Compound	Space group	Theory	Lowest optical phonon at the zone centre (negative if imaginary) [cm⁻¹]
delafossite AgScO₂	-	SevenNet-0 (machine-learned potential)	91.07
Cd3Zn	Pm-3m	SevenNet-l3i5 (machine-learned potential)	54.83